B2 AlRu in Pm-3m, #221, -2% uniaxial strain along [111] by SevenNet-l3i5 (machine-learned potential) (remark: without LO-TO splitting) → highest-frequency Γ mode without LO–TO splitting 278 cm⁻¹
caesium magnesium fluoride in Pm-3m, #221, +2.4% biaxial strain in the (001) plane by GGA-PBEsol (remark: without LO-TO splitting) → highest-frequency Γ mode without LO–TO splitting 368 cm⁻¹
O5TiW in Pmc21, #26 by SevenNet-0 (machine-learned potential) (remark: without LO-TO splitting) → highest-frequency Γ mode without LO–TO splitting 978 cm⁻¹
germanium(II) sulfide, freestanding sheet, -1.2% uniaxial strain in its plane, at right angles to a shortest lattice vector by PET-OMAD-S (machine-learned potential) (remark: without LO-TO splitting) → highest-frequency Γ mode without LO–TO splitting 332 cm⁻¹
HfMoS4 in P-6m2, #187 by PBE+D3(BJ) (remark: without LO-TO splitting) → highest-frequency Γ mode without LO–TO splitting 429 cm⁻¹
Ru2GeSi in Pmn21 by PET-OMat-S (machine-learned potential) (remark: without LO-TO splitting) → highest-frequency Γ mode without LO–TO splitting 383 cm⁻¹
cubic perovskite potassium metaniobate, -0.75% biaxial strain in the (110) plane by GGA-PBE (remark: without LO-TO splitting) → highest-frequency Γ mode without LO–TO splitting 484 cm⁻¹; vs experiment: unstrained KNbO3 (cubic, Pm-3m): highest zone-centre phonon 815 cm⁻¹ (1180 K, LO3 mode, IR reflectance)
hafnium(IV) selenide, freestanding sheet, -0.8% biaxial strain in its plane by GGA-PBE (remark: without LO-TO splitting) → highest-frequency Γ mode without LO–TO splitting 225 cm⁻¹
dialuminum trisulfide in R-3, #148 by CHGNet 0.3.0 (machine-learned potential) (remark: without LO-TO splitting) → highest-frequency Γ mode without LO–TO splitting 425 cm⁻¹
CdHg6Se3Te4 in R3m, #160 by PET-OMat-S (machine-learned potential) (remark: without LO-TO splitting) → highest-frequency Γ mode without LO–TO splitting 157 cm⁻¹
Al2AsP in P-4m2, #115 by DFT-LDA (remark: without LO-TO splitting) → highest-frequency Γ mode without LO–TO splitting 421 cm⁻¹
IrRu5 in R32, #155 by vdW-DF-C09 (remark: without LO-TO splitting) → highest-frequency Γ mode without LO–TO splitting 271 cm⁻¹